Computed values

harmonic transition-state theory on optB88-vdW//rev-vdW-DF2 gives the reaction CCHCHCHCC* + O* → CCCHCHCC* + OH* on Mo(321) (remark: the same calculation in rev-vdW-DF2 missed its lab check on barriers) a log10 of the forward reaction rate per site in s⁻¹ at unit coverages and 200 °C of -3.7, a log10 of the forward reaction rate per site in s⁻¹ at unit coverages and 300 °C of -0.8, a log10 of the forward reaction rate per site in s⁻¹ at unit coverages and 400 °C of 1.3 and a base-10 logarithm of the per-site reverse rate constant in s⁻¹ at 300 °C and unit coverages of 3.7.

r2SCAN on HSE06 geometries gives F$_{O}$ in hexagonal lanthanum oxide (No. 164) (charge 0, spin 1/2, on the O site with 6 La at a mean 2.73 Å, about C3v symmetry, nucleus: La with 7 O at 2.33 to 2.75 Å, 3.86 Å from the atom with the most spin, mean of 3 alike) (remark: this charge is never the stable one; the defect's images may have set the spin's place) a N↑ − N↓ in the atom's Voronoi cell of 0.007 electrons.

HSE06 on r2SCAN geometries gives a Ga atom (bonded to 4 O at 1.83 to 1.87 Å) (the 3rd highest in coupling of 3 such) in glassy Ga$_2$O$_3$ (pristine structure from quench run 1) (remark: such values missed their lab check; a learned potential made the glass) a quadrupole interaction constant C_Q of the ⁷¹Ga nucleus of -14.4 MHz.

G0W0 from r2SCAN + r2SCAN relaxation energies predicts that Au$_{i}$ in cubic yttrium oxide (No. 206) (remark: a lower state may be missing; spin-orbit coupling matters here, and is left out; less sure for a partly filled d or f shell; the carriers may be the host's own; an unsure finite-size correction; a charge may not be stable; the host's gap may be too narrow; not converged with the cell's size; not checked against measurements) has a charge-state transition level (4+/3+) referenced to the VBM of 0.09 eV.

B2GP-PLYP-D3(BJ)//ωB97X-D3(BJ) gives the gas-phase dissociative electron attachment e⁻ + RuCp(CO)2 → Ru(CO)2 + Cp⁻ (remark: not checked against measurements) a thermochemical threshold E$_{th}$(0 K) of 2.33 eV.

r2SCAN ΔSCF predicts that a nearest-neighbor O$_{i}$–F$_{i}$ pair in zinc-blende SiGe (No. 216) (an ordered alloy, charge +1, atom: Si with 1 O at 1.61 Å, 1 F at 1.67 Å and 2 Ge at 2.35 Å, 1.6 Å from the defect) (remark: such values missed their lab check; one k-point can split like atoms by about 0.3 eV; the frozen core may make Si's shifts 10 to 20% too large) has a binding-energy shift of the Si 2p photoemission peak from its position in the defect-free material of 1.78 eV, a Si 2p BE shift due to initial-state effects, relative to the perfect lattice of 1.09 eV and a final-state relaxation contribution to the Si 2p BE shift from the perfect-lattice value of 0.69 eV.

r2SCAN on r2SCAN+rVV10 geometries gives Na substituting for Pb at the head-to-tail 90° (101) domain wall in tetragonal PbTiO$_3$ (charge: -1, defect position (nonpolar parent cell): (0, 0, 0), domain-wall area per defect: 89 Å²) (remark: not checked against measurements; the periodic cell distorts the wall's potential step; uncorrected for its images' field, which can attract the wall; a lower bound) an overall energy barrier for the domain wall to pass the defect, easier direction of 0.114 eV and a maximum cumulative energy rise as the domain wall passes the defect, harder direction of 0.154 eV.

scalar-relativistic CCSD(T) predicts that an isolated neutral Fe–Kr atom pair (zero of energy at infinitely separated atoms, lowest electronic state obtained) (remark: not checked against measurements; less sure, as one determinant describes the pair poorly) has an interaction energy at a separation of 1.5 Å of 14.68 eV, an interaction energy at a separation of 2 Å of 2.560 eV, an interaction energy at a separation of 2.2 Å of 1.485 eV and an interaction energy at a separation of 2.4 Å of 0.951 eV.

scalar-relativistic CCSD(T) predicts that an isolated neutral Si–Cl atom pair (lowest-energy state found, zero impact parameter, as a function of c.m. collision energy) (remark: not checked against measurements) has a classical turning point at 1000 eV of 0.4222 Å and a classical turning point at 3000 eV of 0.2564 Å.

r2SCAN-D4/SMD//B3LYP-D4 with 12 explicit outer waters gives the aqueous equilibrium [SbCl(OH)2] + Cl⁻ + H⁺ ⇌ [SbCl2(OH)(H2O)] (remark: not checked against measurements, and ωB97M-V/SMD's mean absolute error on binding constants is 1.8 log units) a decadic logarithm of K$_{eq}$ at 25 °C of -0.1.

r2SCAN molecular dynamics predicts that the recoil ejection of SiF from the surface of Cl-terminated Si(111) (initially one Cl per surface Si) with 7.8 Cl atoms per nm² replaced by F (COM kick to SiF along the outward normal, E$_{recoil}$ = 7.584 eV, 3 Si-Si bonds to slab, group's Si at depth 1.61 Å from topmost atom, A$_{cell}$ = 1.15 nm², T = 0 K, one run) has a SiF kinetic energy perpendicular to the surface at 9.47 fs of 6.67 eV, a SiF kinetic energy perpendicular to the surface at 20.12 fs of 4.55 eV, a SiF kinetic energy perpendicular to the surface at 33.9 fs of 2.53 eV, a SiF kinetic energy perpendicular to the surface at 50.61 fs of 1.87 eV, a SiF kinetic energy perpendicular to the surface at 69.39 fs of 1.43 eV and a SiF kinetic energy perpendicular to the surface at 92.28 fs of 1.08 eV.

rev-vdW-DF2 predicts that HCN* dissociation to CN* + H* at the (10-11) surface of ruthenium (remark: this method missed its lab check) has an activation energy from the adsorbed reactant of 0.50 eV and a transition-state energy referenced to the vapor-phase reactant of -1.94 eV.